First-principles data

At the DFT-HSE06 level, the (11-20) surface of Hf2AsP [P6_3/mmc] (5.5 Å film) shows a computed E_gap of 0.00 eV.
According to HISS, the (110) surface of TiNb [I4/mmm] (14.7 Å film) has a computed E_gap of 0.00 eV.
According to DFT-HSE06, a (101) film of Ta5W4Zn (about 13 Å thick ({510} on the underlying cubic axes), with V for the outermost Ta) has a computed E_gap of 0.00 eV.
According to DFT-r2SCAN, the (001) surface of VPd [P4/nmm] (5.9 Å film) has a computed E_gap of 0.00 eV.
At the DFT-r2SCAN level, the (100) surface of LiSrBi [Pnma] (16.2 Å film) (remark: doubtful: the cells may differ in a second way, such as a distortion that only some of them made, so their differences needn't come from the stated change) shows a computed E_gap of 0.81 eV.
According to DFT-PBEsol, Nb2Ir6AlSi3 [I4mm] has a computed E_gap of 0.00 eV.
According to HSEsol, the (001) surface of TiIn [Pmma] (10.2 Å film) has a computed E_gap of 0.00 eV.
At the Hartree-Fock level, BaNaSeF [P4/nmm] shows a computed E_gap of 9.89 eV.
At the DFT-HSE06 level, the (100) surface of Ga3Al2As2Sb3 [I-4m2] (4.2 Å film) (remark: doubtful: the cells may differ in a second way, such as a distortion that only some of them made, so their differences needn't come from the stated change) shows a computed E_gap of 1.64 eV.
At the rev-vdW-DF2 level, InB4P3Sb2 [Cm] shows a computed E_gap of 0.00 eV.
At the DFT-HSE06 level, the (010) surface of MgHg2Se3 [Imm2] (12.9 Å film) shows a computed E_gap of 1.59 eV.
At the DFT-PBEsol level, ScBi3S6 [P21/m] shows a computed E_gap of 0.92 eV.